First-principles data

InGaZnO4 (amorphous, low density, 5.24 g/cm³), Ga atom (neighbours O at 1.75, 1.77 and 1.79 Å; nearest metal Zn at 3.19 Å; 2.48 Å from the defect) at an O vacancy (charge +2; the missing O was bonded to 2 In and 1 Ga; nearest metals In at 2.4 Å, Ga at 2.5 Å, In at 2.6 Å, Ga at 3.2 Å and In at 3.4 Å) by DFT (r2SCAN) (remark: not checked against measurements; a learned potential made the glass; without the cell's charged background, about 0.2 eV higher per unit of positive charge; with the core hole its sign may differ) -> initial-state Ga 1s core-level binding energy shift relative to the Ga average in the defect-free film 1.61 eV, initial-state Ga 1s core-level binding energy shift relative to the same atom in the defect-free structure 1.80 eV